Calculated properties

Formula; Symmetry; Case; Theory; Remark; Result
triclinic TcH₃C₂O₂Cl₂; P1̄; -; r2SCAN+rVV10; without LO-TO splitting; ω_max(Γ) 3158 cm⁻¹
half-Heusler LiAlSi; -; holes; r2SCAN+SOC; The undoped crystal's own electrons and holes change the coefficient by 10 μV/K or more up to 10¹⁹ per cm³ at 600 K and up to 10²⁰ at 900 K, and the second set's often at heavier doping and lower temperature too. Those values hang on the gap, and on giving electrons and holes the same relaxation time. r2SCAN usually makes a gap too narrow. HSE06 gives these bands a gap of 0.47 eV; "peak thermoelectric power factor per relaxation time at room temperature 17 ×10¹⁰ W/(m K² s); peak thermoelectric power factor per relaxation time at 600 K 44 ×10¹⁰ W/(m K² s); peak thermoelectric power factor per relaxation time at 900 K 75 ×10¹⁰ W/(m K² s)"